Computed values

At the r²SCAN+D3(BJ)-ATM level, Hf3MoCN3 in Amm2 shows an electronic density of states near the Fermi level (within about 0.2 eV) of 0.300 states/eV per atom.

According to r2SCAN, 2H-YCuO2 (at a pressure of 5 GPa) has a volume per atom of 14.8 Å³ per atom.